Simulation summary

Ba2 Mn1 O3 (P-3m1) by HLE17 → magnetic moment 0.83 μB/atom
Er2 O7 Zr2 (C2/m) by GGA-PBEsol → magnetic moment 0.55 μB/atom
Al1 Mn1 Ni2 (Cmmm), on the lattice of MnPt2Al by EV93 → magnetic moment 1.14 μB/atom
Au7 Co1 Si2 (I4/mmm) by LAK → magnetic moment 0.20 μB/atom
Y6FeBi2 (P-62m) by vdW-DF2 → magnetic moment 0.08 μB/atom
F6 Hg1 Re1 (R-3) by GGA-PBEsol → magnetic moment 0.12 μB/atom
Fe6 Ga6 Mn1 (Immm) by r²SCAN → magnetic moment 1.31 μB/atom
Al4 Co3 Ni5 (P3m1) by r²SCAN (remark: doubtful) → magnetic moment 0.42 μB/atom
Co1 Fe1 Ti1 V1 (F-43m), -0.8% biaxial strain in the (001) plane by GGA-PBEsol → magnetic moment 0.42 μB/atom
Ir1 Ni5 (P4/mmm) by HLE17 → magnetic moment 0.63 μB/atom
Cu3 O12 Sr1 V4 (C2/m) by PBE+U → magnetic moment 0.05 μB/atom
Co1 Pd3 Pt3 (R3m), spins ferromagnetic by BEEF-vdW → magnetic moment 0.47 μB/atom